Task: estimate the r2SCAN result for Zr2Ti2PbP (space group I4mm, #107).
Answer: density 7.523 g/cm³, mean distance to the nearest neighbour 2.720 Å, lattice constant a 3.851 Å, lattice constant c 15.37 Å and mean distance from the P site to its 9 nearest neighbours 2.722 Å

Q: What does r2SCAN give for Lu2Sc2N2O3 (space group Cm, #8)?
A: The density is 7.075 g/cm³, the mean distance to the nearest neighbour is 2.118 Å, the lattice constant a is 10.64 Å, the lattice constant b is 3.235 Å, the lattice constant c is 8.295 Å and the β of the conventional cell is 122.0 °.

When LuAlO3 (Pnma) is measured, the density is 8.4 g/cm³ (298 K, Ce-activated).
Task: estimate the r2SCAN result for LuAP (space group P21/m, #11).
Answer: density 6.550 g/cm³, mean distance to the nearest neighbour 1.904 Å, lattice constant a 5.372 Å, lattice constant b 3.377 Å, lattice constant c 7.317 Å and β of the conventional cell 107.3 °

Q: What does r2SCAN give for Li2MgTiSe4 (space group P2/m, #10)?
A: The density is 4.273 g/cm³, the mean distance to the nearest neighbour is 2.632 Å, the lattice constant a is 6.568 Å, the lattice constant b is 3.759 Å, the lattice constant c is 6.678 Å and the β of the conventional cell is 108.6 °.

Q: What does r2SCAN give for ZrIn2Ga (space group P4/mmm, #123)?
A: The density is 7.843 g/cm³, the mean distance to the nearest neighbour is 2.968 Å, the lattice constant a is 4.197 Å, the lattice constant c is 4.693 Å and the mean distance from the In site to its 12 nearest neighbours is 3.088 Å.

Task: estimate the r2SCAN+rVV10 result for HfTe2 (space group P63mc).
Answer: density 7.660 g/cm³, mean distance to the nearest neighbour 2.882 Å, lattice constant a 3.973 Å, lattice constant c 13.76 Å and mean distance from the Hf site to its 6 nearest neighbours 2.883 Å

Task: estimate the HSE06 result for Zn3CdS2Se2 (space group Cm).
Answer: density 4.809 g/cm³, mean distance to the nearest neighbour 2.406 Å, lattice constant a 14.85 Å, lattice constant b 4.008 Å, lattice constant c 6.951 Å and β of the conventional cell 117.6 °

Q: What does r2SCAN give for K2LuInO4 (space group P2/m, #10)?
A: The density is 6.030 g/cm³, the mean distance to the nearest neighbour is 2.360 Å, the lattice constant a is 5.774 Å, the lattice constant b is 3.343 Å, the lattice constant c is 6.466 Å and the β of the conventional cell is 107.6 °.

Task: estimate the r2SCAN result for MgCd4Te5 (space group I-4m2).
Answer: density 5.283 g/cm³, mean distance to the nearest neighbour 2.826 Å, lattice constant a 4.633 Å, lattice constant c 32.57 Å and mean distance from the Te site to its 4 nearest neighbours 2.832 Å

Task: estimate the r2SCAN result for Ti2MoSn (space group Cmcm, #63).
Answer: density 7.520 g/cm³, mean distance to the nearest neighbour 2.721 Å, lattice constant a 6.264 Å, lattice constant b 9.514 Å, lattice constant c 4.600 Å and mean distance from the Mo site to its 14 nearest neighbours 2.977 Å

Q: What does r2SCAN give for Sc4Au6LiCu (space group I4mm, #107)?
A: The density is 11.15 g/cm³, the mean distance to the nearest neighbour is 2.780 Å, the lattice constant a is 4.956 Å, the lattice constant c is 17.36 Å and the mean distance from the Li site to its 10 nearest neighbours is 2.852 Å.

Q: What does r2SCAN give for TlPbGaH6 (space group P3m1)?
A: The density is 6.404 g/cm³, the mean distance to the nearest neighbour is 1.868 Å, the lattice constant a is 5.560 Å and the lattice constant c is 4.720 Å.

Q: What does r2SCAN give for NbTiGe (space group I4/mmm, #139)?
A: The density is 7.218 g/cm³, the mean distance to the nearest neighbour is 2.652 Å, the lattice constant a is 3.668 Å, the lattice constant c is 14.60 Å and the mean distance from the Nb site to its 5 nearest neighbours is 2.688 Å.

Q: What does r2SCAN give for Nb2MoCN2 (space group Amm2, #38)?
A: The density is 8.274 g/cm³, the mean distance to the nearest neighbour is 2.206 Å and the mean distance from Mo to its 6 nearest neighbours is 2.198 Å.

Task: estimate the r2SCAN result for Ca2PtCu3 (space group R-3m, #166).
Answer: density 7.493 g/cm³, mean distance to the nearest neighbour 2.765 Å, lattice constant a 5.211 Å, lattice constant c 13.17 Å and mean distance from the Cu site to its 6 nearest neighbours 2.624 Å

Q: What does PBEsol give for SrBiSbSnO6 (space group R3, #146)?
A: The density is 6.787 g/cm³, the mean distance to the nearest neighbour is 2.152 Å, the lattice constant a is 5.944 Å and the mean distance from Sb to its 6 nearest neighbours is 2.328 Å.

Q: What does r2SCAN give for ordered InSb0.25P0.75 (space group P-43m, #215)?
A: The density is 5.006 g/cm³, the mean distance to the nearest neighbour is 2.610 Å, the lattice constant a is 6.069 Å, the mean distance from P to its 4 nearest neighbours is 2.590 Å and the mean distance from Sb to its 4 nearest neighbours is 2.751 Å.

Task: estimate the r2SCAN+rVV10 result for SnPb4Se4Te (space group R3m).
Answer: density 7.834 g/cm³, mean distance to the nearest neighbour 3.067 Å, lattice constant a 4.370 Å and mean distance from the Pb site to its 6 nearest neighbours 3.094 Å

Q: What does r2SCAN give for YCrF6 (space group R-3, #148) (remark: doubtful: the cell's symmetry or starting geometry may have kept it from a lower structure)?
A: The density is 3.132 g/cm³.

Q: What does r2SCAN give for TiCo2Ga (space group Fm-3m) (+3% biaxial strain in the (001) plane)?
A: The density is 7.801 g/cm³, the mean distance to the nearest neighbour is 2.536 Å, the shortest distance from Co to its first shell of neighbours is 2.536 Å, the longest distance from Co to its first shell of neighbours is 2.536 Å and the strain normal to the (001) plane is -2.752 %.

Task: estimate the r2SCAN result for Sr2AuSb (space group Amm2, #38).
Answer: density 6.365 g/cm³, mean distance to the nearest neighbour 3.213 Å, lattice constant a 4.760 Å, lattice constant b 4.488 Å, lattice constant c 12.07 Å and shortest distance from Au to another atom 3.128 Å

Q: What does r2SCAN give for TiPt3 (space group I4/mmm, #139)?
A: The density is 17.39 g/cm³, the mean distance to the nearest neighbour is 2.757 Å, the lattice constant a is 3.900 Å, the lattice constant c is 7.952 Å and the mean distance from the Pt site to its 12 nearest neighbours is 2.776 Å.

Q: What does HSE06 give for BaSrPb2Sb2O (space group Imm2, #44)?
A: The density is 6.969 g/cm³, the mean distance to the nearest neighbour is 2.797 Å, the lattice constant a is 4.842 Å, the lattice constant b is 5.080 Å, the lattice constant c is 17.41 Å and the mean distance from Sr to its nearest neighbour is 2.464 Å.

Q: What does r2SCAN give for LuRuSn (space group P4/nmm)?
A: The density is 10.03 g/cm³, the mean distance to the nearest neighbour is 2.767 Å, the lattice constant a is 4.466 Å, the lattice constant c is 6.555 Å and the mean distance from the Lu site to its 10 nearest neighbours is 3.075 Å.

Task: estimate the r2SCAN result for dizirconium carbide (space group P-3m1, #164).
Answer: density 6.165 g/cm³, mean distance to the nearest neighbour 2.303 Å, lattice constant a 3.331 Å, lattice constant c 5.451 Å and mean distance from the Zr site to its 3 nearest neighbours 2.303 Å

Task: estimate the r2SCAN result for BaPt4Cd (space group F-43m, #216) (ε_biax = +2% in the (001) plane).
Answer: density 14.33 g/cm³, mean distance to the nearest neighbour 2.869 Å, shortest distance from Ba to its first shell of neighbours 3.198 Å, longest distance from Ba to its first shell of neighbours 3.386 Å and strain normal to the (001) plane -2.307 %

Q: What does r2SCAN+D3(BJ) give for ordered Nb2Te0.5S0.5 (space group Imma, #74)?
A: The density is 7.268 g/cm³, the mean distance to the nearest neighbour is 2.642 Å, the lattice constant a is 4.748 Å, the lattice constant b is 4.785 Å, the lattice constant c is 21.37 Å and the mean distance from Te to its 5 nearest neighbours is 2.921 Å.

Q: What does r2SCAN give for ordered Al0.4In0.4Ga0.2N (space group R-3m, #166)?
A: The density is 6.883 g/cm³, the mean distance to the nearest neighbour is 2.143 Å, the lattice constant a is 3.057 Å, the lattice constant c is 37.85 Å and the mean distance from the Al site to its 6 nearest neighbours is 2.091 Å.

In experiments on YScO3 (perovskite, Pnma), the density is 4.931 g/cm³ (from unit-cell volume).
Q: What does r2SCAN give for yttrium scandate (space group Imma, #74)?
A: The density is 4.829 g/cm³, the mean distance to the nearest neighbour is 2.109 Å, the lattice constant a is 5.605 Å, the lattice constant b is 8.101 Å, the lattice constant c is 5.509 Å and the shortest distance from Sc to another atom is 2.063 Å.

Q: What does PBEsol give for ScAlF6 (space group R-3)?
A: The density is 2.776 g/cm³, the mean distance to the nearest neighbour is 1.834 Å, the lattice constant a is 5.398 Å, the lattice constant c is 13.22 Å, the mean distance from Al to its 6 nearest neighbours is 1.809 Å and the mean distance from Sc to its 6 nearest neighbours is 2.008 Å.

Task: estimate the r2SCAN result for Au2AgZn (space group P4/mmm, #123).
Answer: density 14.27 g/cm³ and mean distance to the nearest neighbour 2.755 Å

Q: What does r2SCAN give for SrPbMo2O8 (space group I-4, #82)?
A: The density is 5.748 g/cm³, the mean distance to the nearest neighbour is 1.912 Å, the lattice constant a is 5.434 Å, the lattice constant c is 12.03 Å, the mean distance from Pb to its 8 nearest neighbours is 2.622 Å and the mean distance from Sr to its 8 nearest neighbours is 2.603 Å.